Relaxed structures from a DFT study of interstitial O at the perfect basal screw dislocation in GaN (P63mc)

They can include metastable forms and reference structures, such as a clean host or a free molecule. Learned potentials proposed many of the starting structures, and made any amorphous part.

The defect in the perfect supercell (Ga288N288O), relaxed in r2SCAN:
577
Lattice="16.5425 -15.5511 0 16.5425 15.5511 0 0 0 12.7345" pbc="T T T"
N 20.263 -10.92 0.011
N 23.893 -8.413 0.001
Ga 20.216 -7.774 0.001
N 9.189 -5.828 -0.001
N 20.218 -5.818 0
N 25.734 -5.825 -0.001
Ga 7.351 -5.193 -0.001
Ga 12.861 -5.181 -0.001
Ga 18.379 -5.182 -0.001
Ga 23.898 -5.18 -0.001
N 7.348 -3.239 0
N 12.862 -3.229 0
N 18.379 -3.229 -0.001
Ga 3.716 -2.675 0.003
Ga 9.186 -2.597 0
Ga 14.701 -2.594 -0.001
Ga 20.218 -2.593 -0.001
N 3.713 -0.721 0.014
N 9.184 -0.644 0.002
N 14.701 -0.641 0
Ga 7.346 -0.005 0.003
Ga 12.862 -0.005 0
Ga 18.379 -0.005 -0.001
N 12.863 1.947 0.001
N 18.38 1.947 -0.001
N 7.35 1.95 0.004
Ga 9.189 2.588 0.002
Ga 14.701 2.583 0
Ga 3.784 2.691 0.03
N 9.188 4.541 0.002
N 14.701 4.536 0
N 20.218 4.535 -0.001
Ga 7.351 5.184 0.003
Ga 12.861 5.172 0
Ga 18.379 5.17 -0.001
N 12.859 7.124 0
N 18.379 7.123 -0.001
Ga 9.19 7.772 0
Ga 14.698 7.751 0.001
Ga 20.219 7.757 -0.001
N 14.694 9.699 0.002
N 20.221 9.712 0
Ga 18.379 10.335 0
N 18.446 -13.067 0.111
N 15.641 -13.597 1.587
N 11.947 -11.009 1.588
N 17.446 -10.92 1.633
Ga 15.608 -10.334 1.593
Ga 21.154 -10.329 1.613
N 10.108 -8.419 1.59
N 15.613 -8.388 1.59
N 21.144 -8.384 1.603
Ga 11.945 -7.777 1.59
Ga 17.462 -7.774 1.589
Ga 22.982 -7.765 1.595
N 6.438 -5.838 1.592
N 11.945 -5.824 1.591
N 17.46 -5.817 1.591
N 22.979 -5.815 1.591
Ga 10.107 -5.188 1.591
Ga 15.622 -5.182 1.591
Ga 21.139 -5.181 1.59
Ga 26.651 -5.187 1.591
N 4.606 -3.266 1.609
N 10.105 -3.235 1.592
N 15.621 -3.229 1.591
N 21.138 -3.228 1.591
N 26.652 -3.234 1.59
Ga 6.437 -2.602 1.597
Ga 11.943 -2.594 1.592
Ga 17.459 -2.593 1.591
Ga 22.977 -2.593 1.591
Ga 28.49 -2.597 1.588
N 0.909 -0.722 1.629
N 6.433 -0.648 1.597
N 11.943 -0.642 1.592
N 17.459 -0.64 1.591
N 22.977 -0.641 1.59
N 28.495 -0.643 1.585
Ga 4.594 -0.01 1.597
Ga 10.105 -0.005 1.593
Ga 15.62 -0.005 1.591
Ga 21.138 -0.005 1.59
Ga 26.657 -0.004 1.587
Ga 32.183 -0.005 1.58
N 4.622 1.946 1.611
N 10.106 1.948 1.594
N 15.621 1.947 1.591
N 21.138 1.948 1.59
N 26.655 1.949 1.588
Ga 6.453 2.591 1.609
Ga 11.944 2.585 1.593
Ga 17.46 2.583 1.591
Ga 22.976 2.585 1.589
Ga 28.493 2.588 1.585
N 6.44 4.547 1.601
N 11.944 4.537 1.593
N 17.459 4.535 1.591
N 22.976 4.537 1.59
Ga 10.107 5.179 1.593
Ga 15.621 5.17 1.592
Ga 21.138 5.172 1.59
Ga 26.652 5.179 1.589
N 10.107 7.132 1.592
N 15.621 7.122 1.593
N 21.139 7.124 1.591
Ga 11.945 7.768 1.592
Ga 17.459 7.757 1.592
Ga 22.978 7.761 1.591
N 11.945 9.721 1.591
N 17.458 9.711 1.594
Ga 15.611 10.336 1.591
Ga 21.143 10.336 1.6
N 15.604 12.286 1.59
Ga 17.441 12.875 1.627
Ga 17.431 -12.86 1.696
N 18.382 -13.606 3.209
Ga 14.701 -12.96 3.178
N 14.7 -11.005 3.18
N 20.219 -10.999 3.186
Ga 12.862 -10.368 3.182
Ga 18.388 -10.327 3.205
N 12.864 -8.414 3.182
N 18.386 -8.383 3.192
N 23.896 -8.413 3.186
Ga 9.189 -7.781 3.182
Ga 14.699 -7.766 3.185
Ga 20.223 -7.755 3.192
N 9.19 -5.828 3.184
N 14.7 -5.815 3.185
N 20.22 -5.807 3.186
N 25.733 -5.825 3.183
Ga 7.352 -5.192 3.185
Ga 12.862 -5.183 3.183
Ga 18.378 -5.18 3.183
Ga 23.896 -5.182 3.185
N 7.353 -3.239 3.188
N 12.862 -3.231 3.183
N 18.379 -3.227 3.183
N 23.896 -3.23 3.183
N 29.406 -3.237 3.182
Ga 3.676 -2.608 3.188
Ga 9.189 -2.597 3.186
Ga 14.701 -2.593 3.183
Ga 20.218 -2.593 3.182
Ga 25.734 -2.595 3.181
N 3.675 -0.651 3.187
N 9.189 -0.645 3.186
N 14.7 -0.641 3.183
N 20.218 -0.641 3.182
N 25.735 -0.642 3.179
N 31.252 -0.643 3.173
Ga 1.839 -0.011 3.184
Ga 7.351 -0.006 3.189
Ga 12.862 -0.005 3.184
Ga 18.379 -0.005 3.182
Ga 23.897 -0.004 3.181
Ga 29.413 -0.006 3.177
N 7.362 1.947 3.197
N 12.863 1.948 3.185
N 18.38 1.947 3.182
N 23.896 1.949 3.181
N 29.41 1.949 3.178
Ga 3.677 2.595 3.188
Ga 9.195 2.588 3.19
Ga 14.701 2.584 3.184
Ga 20.218 2.584 3.182
Ga 25.734 2.587 3.179
N 9.193 4.541 3.187
N 14.701 4.536 3.184
N 20.218 4.536 3.182
N 25.733 4.54 3.18
Ga 7.357 5.184 3.19
Ga 12.863 5.175 3.184
Ga 18.379 5.171 3.183
Ga 23.895 5.175 3.182
N 12.862 7.127 3.183
N 18.379 7.123 3.183
N 23.895 7.128 3.184
Ga 9.191 7.773 3.185
Ga 14.7 7.76 3.185
Ga 20.219 7.755 3.185
N 14.699 9.712 3.186
N 20.22 9.705 3.188
Ga 18.383 10.335 3.192
Ga 12.864 10.36 3.183
N 18.388 12.284 3.2
Ga 14.7 12.952 3.182
N 15.622 -13.6 4.769
Ga 17.461 -12.959 4.79
N 11.944 -11.01 4.771
N 17.461 -11.002 4.779
Ga 15.622 -10.365 4.771
Ga 21.139 -10.366 4.781
N 10.107 -8.419 4.774
N 15.622 -8.41 4.773
N 21.139 -8.412 4.779
Ga 11.944 -7.777 4.774
Ga 17.458 -7.761 4.779
Ga 22.977 -7.775 4.778
N 6.432 -5.831 4.776
N 11.945 -5.824 4.774
N 17.458 -5.812 4.777
N 22.976 -5.822 4.775
Ga 10.107 -5.188 4.775
Ga 15.62 -5.178 4.776
Ga 21.139 -5.178 4.777
Ga 26.651 -5.187 4.775
N 4.595 -3.241 4.779
N 10.107 -3.235 4.777
N 15.62 -3.227 4.775
N 21.138 -3.227 4.775
N 26.652 -3.235 4.774
Ga 6.431 -2.599 4.778
Ga 11.944 -2.595 4.776
Ga 17.46 -2.592 4.774
Ga 22.977 -2.592 4.774
Ga 28.489 -2.597 4.773
N 0.919 -0.649 4.774
N 6.43 -0.645 4.779
N 11.944 -0.643 4.777
N 17.459 -0.64 4.774
N 22.977 -0.64 4.772
N 28.492 -0.643 4.769
Ga 4.593 -0.004 4.781
Ga 10.106 -0.005 4.779
Ga 15.62 -0.005 4.775
Ga 21.138 -0.004 4.773
Ga 26.654 -0.004 4.771
Ga 32.167 -0.006 4.77
N 10.11 1.948 4.781
N 15.621 1.947 4.775
N 21.138 1.948 4.773
N 26.651 1.949 4.771
N 4.595 1.95 4.781
Ga 6.433 2.589 4.782
Ga 11.946 2.586 4.778
Ga 17.459 2.583 4.774
Ga 22.976 2.585 4.772
Ga 28.488 2.588 4.769
N 6.434 4.543 4.779
N 11.946 4.538 4.777
N 17.459 4.535 4.774
N 22.975 4.537 4.773
Ga 10.109 5.179 4.779
Ga 15.621 5.171 4.775
Ga 21.138 5.172 4.775
Ga 26.65 5.179 4.772
N 10.108 7.132 4.777
N 15.62 7.123 4.776
N 21.138 7.124 4.776
Ga 11.946 7.769 4.775
Ga 17.458 7.758 4.776
Ga 22.975 7.766 4.774
N 11.945 9.722 4.774
N 17.457 9.709 4.778
Ga 15.621 10.355 4.774
Ga 21.137 10.356 4.778
N 15.622 12.31 4.771
Ga 17.46 12.948 4.778
N 18.382 -13.604 6.364
Ga 14.699 -12.961 6.359
N 14.701 -11.006 6.361
N 20.217 -11.006 6.371
Ga 12.863 -10.369 6.362
Ga 18.379 -10.36 6.366
N 12.864 -8.415 6.364
N 18.38 -8.407 6.366
N 23.895 -8.416 6.369
Ga 9.188 -7.78 6.365
Ga 14.701 -7.774 6.364
Ga 20.219 -7.771 6.368
N 9.188 -5.827 6.366
N 14.701 -5.821 6.366
N 20.218 -5.818 6.367
N 25.732 -5.826 6.366
Ga 7.351 -5.19 6.367
Ga 12.863 -5.185 6.366
Ga 18.38 -5.177 6.367
Ga 23.895 -5.185 6.367
N 7.35 -3.237 6.369
N 12.863 -3.232 6.367
N 18.38 -3.226 6.366
N 23.895 -3.232 6.366
N 29.408 -3.238 6.364
Ga 3.674 -2.6 6.369
Ga 9.187 -2.596 6.368
Ga 14.701 -2.592 6.367
Ga 20.219 -2.59 6.366
Ga 25.732 -2.595 6.364
N 3.674 -0.646 6.372
N 9.185 -0.643 6.37
N 14.701 -0.64 6.367
N 20.218 -0.639 6.366
N 25.733 -0.643 6.362
N 31.246 -0.646 6.36
Ga 1.835 -0.007 6.368
Ga 7.346 -0.005 6.372
Ga 12.862 -0.005 6.368
Ga 18.379 -0.005 6.366
Ga 23.895 -0.004 6.364
Ga 29.409 -0.005 6.362
N 7.349 1.949 6.374
N 12.864 1.947 6.369
N 18.38 1.947 6.366
N 23.893 1.948 6.364
N 29.405 1.949 6.36
Ga 3.675 2.59 6.374
Ga 9.187 2.587 6.371
Ga 14.702 2.583 6.367
Ga 20.218 2.582 6.365
Ga 25.73 2.587 6.362
N 9.188 4.54 6.369
N 14.701 4.535 6.366
N 20.218 4.534 6.365
N 25.73 4.54 6.363
Ga 7.351 5.181 6.371
Ga 12.864 5.176 6.368
Ga 18.38 5.169 6.365
Ga 23.893 5.177 6.365
N 12.864 7.129 6.367
N 18.381 7.12 6.364
N 23.894 7.13 6.366
Ga 9.189 7.772 6.368
Ga 14.701 7.765 6.366
Ga 20.218 7.762 6.366
N 14.701 9.718 6.364
N 20.217 9.716 6.367
Ga 12.865 10.36 6.365
Ga 18.378 10.353 6.365
N 18.38 12.307 6.364
Ga 14.704 12.952 6.364
N 15.616 -13.6 7.948
Ga 17.455 -12.955 7.936
N 17.456 -10.999 7.949
Ga 28.481 2.589 7.949
N 17.454 9.702 7.948
N 11.941 -11.009 7.952
Ga 15.618 -10.362 7.952
Ga 21.136 -10.366 7.962
N 10.106 -8.418 7.956
N 15.621 -8.408 7.956
N 21.138 -8.412 7.959
Ga 11.943 -7.777 7.955
Ga 17.458 -7.763 7.954
Ga 22.976 -7.776 7.96
N 6.433 -5.831 7.958
N 11.944 -5.823 7.957
N 17.458 -5.813 7.956
N 22.975 -5.822 7.959
Ga 10.106 -5.188 7.958
Ga 15.62 -5.179 7.956
Ga 21.139 -5.179 7.957
Ga 26.65 -5.188 7.957
N 4.594 -3.24 7.96
N 10.106 -3.234 7.959
N 15.621 -3.228 7.958
N 21.138 -3.227 7.957
N 26.65 -3.235 7.956
Ga 6.429 -2.598 7.96
Ga 11.943 -2.595 7.959
Ga 17.46 -2.592 7.958
Ga 22.977 -2.593 7.957
Ga 28.487 -2.597 7.954
N 0.917 -0.649 7.953
N 6.425 -0.644 7.964
N 11.942 -0.642 7.96
N 17.459 -0.64 7.958
N 22.977 -0.641 7.957
N 28.488 -0.644 7.952
Ga 4.585 -0.004 7.969
Ga 10.104 -0.005 7.961
Ga 15.621 -0.005 7.959
Ga 21.138 -0.004 7.958
Ga 26.651 -0.005 7.955
Ga 32.164 -0.006 7.955
N 10.105 1.948 7.962
N 15.621 1.947 7.959
N 21.138 1.948 7.958
N 26.646 1.948 7.953
N 4.59 1.951 7.971
Ga 6.427 2.589 7.964
Ga 11.944 2.585 7.96
Ga 17.46 2.582 7.958
Ga 22.977 2.584 7.957
N 6.431 4.543 7.962
N 11.944 4.537 7.958
N 17.46 4.534 7.957
N 22.976 4.537 7.957
Ga 10.108 5.178 7.96
Ga 15.62 5.169 7.957
Ga 21.138 5.171 7.956
Ga 26.648 5.18 7.955
N 10.107 7.131 7.959
N 15.62 7.119 7.955
N 21.139 7.122 7.955
Ga 11.945 7.768 7.958
Ga 17.457 7.753 7.953
Ga 22.975 7.766 7.957
N 11.944 9.721 7.955
Ga 15.621 10.353 7.956
Ga 21.137 10.356 7.957
N 15.622 12.307 7.956
Ga 17.46 12.948 7.953
N 18.368 -13.592 9.516
Ga 14.679 -12.956 9.53
N 14.692 -11 9.539
Ga 12.857 -10.366 9.543
Ga 18.38 -10.334 9.529
N 12.861 -8.412 9.547
N 18.383 -8.388 9.541
Ga 9.189 -7.781 9.549
Ga 14.697 -7.766 9.544
Ga 20.221 -7.758 9.546
N 9.189 -5.828 9.55
N 14.7 -5.815 9.547
N 20.219 -5.809 9.548
N 25.732 -5.826 9.549
Ga 7.351 -5.191 9.55
Ga 12.862 -5.183 9.549
Ga 23.896 -5.183 9.549
N 18.379 -3.228 9.55
N 23.895 -3.231 9.549
N 29.402 -3.24 9.545
Ga 25.734 -2.595 9.549
N 20.218 -0.641 9.55
N 25.735 -0.642 9.549
N 31.24 -0.647 9.544
Ga 23.897 -0.004 9.549
Ga 29.408 -0.005 9.544
N 23.896 1.948 9.549
N 29.393 1.948 9.539
Ga 20.218 2.583 9.549
Ga 25.734 2.586 9.548
N 14.7 4.535 9.55
N 20.218 4.536 9.549
N 25.733 4.54 9.548
Ga 18.379 5.169 9.549
Ga 23.895 5.175 9.548
N 12.86 7.125 9.55
N 18.379 7.122 9.548
N 23.895 7.128 9.548
Ga 14.699 7.755 9.545
Ga 20.221 7.75 9.547
N 14.695 9.703 9.539
N 20.225 9.699 9.545
Ga 18.386 10.319 9.533
Ga 12.862 10.358 9.547
N 18.393 12.258 9.516
Ga 14.696 12.949 9.545
N 20.214 -10.998 9.557
N 23.895 -8.415 9.551
Ga 18.378 -5.18 9.55
N 7.351 -3.237 9.551
N 12.862 -3.231 9.551
Ga 3.67 -2.607 9.55
Ga 9.187 -2.596 9.551
Ga 14.701 -2.593 9.55
Ga 20.218 -2.593 9.55
N 3.663 -0.648 9.562
N 9.183 -0.643 9.553
N 14.7 -0.641 9.551
Ga 1.819 -0.011 9.567
Ga 7.344 -0.005 9.555
Ga 12.862 -0.005 9.551
Ga 18.38 -0.005 9.55
N 7.348 1.948 9.555
N 12.863 1.947 9.551
N 18.38 1.947 9.55
Ga 3.661 2.596 9.56
Ga 9.187 2.587 9.553
Ga 14.701 2.583 9.551
N 9.189 4.54 9.551
Ga 7.353 5.183 9.552
Ga 12.862 5.173 9.551
Ga 9.19 7.772 9.55
Ga 17.398 -12.877 11.037
N 15.595 -13.592 11.111
N 11.947 -11.009 11.139
N 17.435 -10.932 11.102
Ga 15.6 -10.335 11.129
Ga 21.148 -10.334 11.134
N 10.107 -8.419 11.14
N 15.611 -8.389 11.139
N 21.142 -8.389 11.135
Ga 11.944 -7.776 11.14
Ga 17.46 -7.773 11.143
Ga 22.98 -7.767 11.142
N 6.438 -5.838 11.142
N 11.944 -5.823 11.141
N 17.459 -5.817 11.141
N 22.978 -5.816 11.142
Ga 10.106 -5.188 11.142
Ga 15.621 -5.181 11.14
Ga 21.138 -5.181 11.143
Ga 26.651 -5.188 11.141
N 4.603 -3.265 11.128
N 10.105 -3.234 11.143
N 15.621 -3.229 11.141
N 21.138 -3.229 11.142
N 26.652 -3.235 11.14
Ga 6.433 -2.598 11.141
Ga 11.943 -2.594 11.142
Ga 17.46 -2.593 11.142
Ga 22.977 -2.593 11.141
Ga 28.49 -2.598 11.139
N 6.421 -0.643 11.146
N 11.942 -0.642 11.143
N 17.459 -0.64 11.142
N 22.977 -0.641 11.141
N 28.493 -0.644 11.14
Ga 10.104 -0.005 11.144
Ga 15.621 -0.005 11.142
Ga 21.138 -0.005 11.141
Ga 26.655 -0.004 11.14
Ga 32.187 -0.012 11.132
N 10.105 1.948 11.144
N 15.621 1.947 11.142
N 21.138 1.948 11.141
N 26.653 1.949 11.14
Ga 6.432 2.59 11.143
Ga 11.944 2.584 11.143
Ga 17.46 2.582 11.142
Ga 22.977 2.584 11.141
Ga 28.492 2.588 11.139
N 6.434 4.545 11.142
N 11.943 4.536 11.143
N 17.459 4.535 11.142
N 22.977 4.537 11.14
Ga 10.107 5.179 11.144
Ga 15.621 5.17 11.141
Ga 21.138 5.17 11.142
Ga 26.651 5.179 11.14
N 10.107 7.132 11.143
N 15.619 7.122 11.14
N 21.139 7.122 11.142
Ga 11.945 7.767 11.142
Ga 17.459 7.755 11.14
Ga 22.978 7.761 11.141
N 11.946 9.72 11.14
N 17.457 9.71 11.138
Ga 15.602 10.319 11.138
Ga 21.142 10.336 11.133
N 15.585 12.259 11.135
Ga 17.427 12.822 11.085
N 17.411 14.727 11.057
Ga 4.576 -0.005 11.156
N 4.584 1.954 11.16
O 1.523 1.242 12.186
Ga 14.716 -12.955 12.723
N 14.708 -10.998 12.731
Ga 12.866 -10.368 12.731
Ga 18.377 -10.384 12.729
N 12.862 -8.414 12.732
N 18.379 -8.412 12.732
Ga 9.19 -7.782 12.733
Ga 14.695 -7.76 12.732
N 14.699 -5.81 12.733
N 23.896 -3.229 12.733
N 29.407 -3.239 12.732
Ga 25.735 -2.594 12.732
N 20.218 -0.64 12.733
N 25.735 -0.642 12.732
N 31.261 -0.648 12.727
Ga 1.821 -0.465 12.707
Ga 23.897 -0.005 12.732
Ga 29.42 -0.004 12.728
N 23.896 1.948 12.732
N 29.418 1.951 12.731
Ga 20.218 2.583 12.733
Ga 25.734 2.586 12.731
N 25.734 4.539 12.732
Ga 23.896 5.174 12.732
N 23.896 7.126 12.733
Ga 12.862 10.358 12.733
N 18.378 12.3 12.732
Ga 14.704 12.944 12.728
